First-principles data

formula	system	theory	remark	Co–H bond length [Å]	minimum Co–Co bond length [Å]	upper end of the Co–Co bond-length range [Å]
bare Co(0001) surface	surface Co atom (bonded to H and 9 Co; level with the adsorbate-free surface's top heavy atom; one of 4 alike) beside reacted H2Se (split into Se (on Co) and 2 × H (on Co)), coverage 1.19 per nm²	r2SCAN+rVV10	other products may be lower	1.72	2.41	2.48